Calculated properties

ωB97X-D3(BJ) gives the transition state for conversion of Al(CH3)2(NH2) and NH3 into Al(CH3)(NH2)2 and CH4 by homogeneous vapor-phase protonolysis (reaction path with 2S+1 = 1) a distance between the H and C atoms of the bond being made of 1.44 Å and a H–C Mayer bond order (forming bond) of 0.42. ωB97X-D3(BJ) predicts that the transition state of the gas-phase protolysis Ni(CH2CHCH2)Cp + (CH3)3CNH2 → Ni((CH3)3CNH)Cp + CH3CHCH2 (reaction path with 2S+1 = 1) has a distance between the H and C atoms of the bond being made of 1.31 Å and a H–C Mayer bond order (forming bond) of 0.65. ωB97X-D3(BJ) gives the transition state for conversion of AlH(CH3)2 and CH3CH2OH into AlH(CH3CH2O)(CH3) and CH4 by homogeneous vapor-phase protonolysis (reaction path with 2S+1 = 1) a distance between the H and C atoms of the bond being made of 1.48 Å and a H–C Mayer bond order (forming bond) of 0.39. ωB97X-D3(BJ) predicts that the product complex of the gas-phase protolysis WH2Cp2 + PH3 → WH2(PH2)Cp + CpH (2S+1 = 1) has a d(H–C) for the bond formed by the reaction of 1.10 Å and a Mayer bond order (MBO) of the H–C bond created during the reaction of 0.94. ωB97X-D3(BJ) predicts that the product complex of the gas-phase protolysis Ni(CH2CHCH2)Cp + H2O2 → Ni(OOH)Cp + CH3CHCH2 (2S+1 = 1) has a d(H–C) for the bond formed by the reaction of 1.10 Å and a Mayer bond order (MBO) of the H–C bond created during the reaction of 0.95. ωB97X-D3(BJ) gives the transition state for conversion of Pt(CH2CHCH2)2 and CH3CH2OH into Pt(CH2CHCH2)(CH3CH2O) and CH3CHCH2 by homogeneous vapor-phase protonolysis (reaction path with 2S+1 = 1) a distance between the H and C atoms of the bond being made of 1.34 Å and a H–C Mayer bond order (forming bond) of 0.57. ωB97X-D3(BJ) predicts that the transition state for conversion of Ga(CH3)3 and PH3 into Ga(CH3)2(PH2) and CH4 by homogeneous vapor-phase protonolysis (reaction path with 2S+1 = 1) has a distance between the H and C atoms of the bond being made of 1.53 Å and a H–C Mayer bond order (forming bond) of 0.30. ωB97X-D3(BJ) gives the exit-channel complex of the gas-phase Co(CH2CHCH2)(CO)3 + SiHCl3 → Co(SiCl3)(CO)3 + CH3CHCH2 silylation (2S+1 = 1) a d(H–C) for the bond formed by the reaction of 1.10 Å and a Mayer bond order (MBO) of the H–C bond created during the reaction of 0.96. ωB97X-D3(BJ) gives the reactant complex of the gas-phase protolysis MoCp2Cl2 + HI → MoCpCl2I + CpH (singlet) a d(H–C) for the bond formed by the reaction of 3.11 Å and a Mayer bond order (MBO) of the H–C bond created during the reaction of 0.00. ωB97X-D3(BJ) gives the gas-phase protolysis Co(CH2CHCH2)(CO)3 + HN(CH3)2 → Co(N(CH3)2)(CO)3 + CH3CHCH2 a distance between the newly bonded H and C atoms in the second product of 1.10 Å and a H-C Mayer BO (bond formed, product 2) of 0.96. ωB97X-D3(BJ) gives the reactant complex of the gas-phase protolysis YCp3 + HCOOH → Y(HCOO)Cp2 + CpH (singlet) a d(H–C) for the bond formed by the reaction of 2.23 Å and a Mayer bond order (MBO) of the H–C bond created during the reaction of 0.07. ωB97X-D3(BJ) predicts that the reactant complex of the gas-phase protolysis Ir(EtCp)(CO)2 + HCOOH → Ir(HCOO)(CO)2 + EtCpH (singlet; EtCpH: 1-ethylcyclopentadiene) has a d(H–C) for the bond formed by the reaction of 3.09 Å and a Mayer bond order (MBO) of the H–C bond created during the reaction of 0.02. ωB97X-D3(BJ) predicts that the pre-reactive complex for the protonolysis reaction Al(C2H5)2(NH2) + NH3 → Al(C2H5)(NH2)2 + C2H6 in the gas phase (2S+1 = 1) has a d(H–C) for the bond formed by the reaction of 3.11 Å and a Mayer bond order (MBO) of the H–C bond created during the reaction of 0.00. ωB97X-D3(BJ) gives the transition state of the gas-phase protolysis Pt(MeCp)(CH3)2(OH) + H2O → Pt(MeCp)(CH3)(OH)2 + CH4 (reaction path with 2S+1 = 1) a distance between the H and C atoms of the bond being made of 1.41 Å and a H–C Mayer bond order (forming bond) of 0.46.